[HSE06] TiV2Se6, Bi_V defect in a sheet, substitution level 1/6: net spin magnetic moment per cell = 7.428 Bohr magnetons, largest single-site spin moment (m_max) = 1.816 Bohr magnetons